First-principles data

formula  symmetry  case  functional  mean distance to the nearest neighbour [Å]  distance between the film's outermost nuclei [Å]  shortest distance between two atoms [Å]
MgLu2Ga  #225  (110) facet, film thickness 10.0 Å  DFT-PBEsol  3.012  8.746  2.942